DFT results

HfZrO₄ (hafnium zirconate) (space group Pc), Ga-Ti pair (GaHf–TiHf), polar orthorhombic phase, Hf and Zr in alternate (001) planes, charge 0, spin 1/2, about C1 symmetry, nucleus: Ti with 7 O at 1.85 to 2.38 Å, part of the defect, 1.85 Å from the atom with the most spin by PBEsol on HSE06 geometries (remark: transition-metal guests' couplings missed their lab check; a lower, rearranged state exists; the orbital term is left out, and may be large) -> axial ⁴⁷Ti hyperfine coupling b (A∥ = a + 2b) 0.01 MHz
ferroelectric orthorhombic hafnium dioxide, Ti-Zr pair (TiHf–ZrHf), charge +1, spin 1/2, about C1 symmetry, nucleus: Ti with 7 O at 1.88 to 2.27 Å, part of the defect, 2.15 Å from the atom with the most spin by r2SCAN on HSE06 geometries (remark: transition-metal guests' couplings missed their lab check; a lower, rearranged state exists; the electron may be partly the host's own; the orbital term is left out, and may be large; in a test radical the isotropic part was over 25% off the all-electron value) -> axial ⁴⁷Ti hyperfine coupling b (A∥ = a + 2b) -0.19 MHz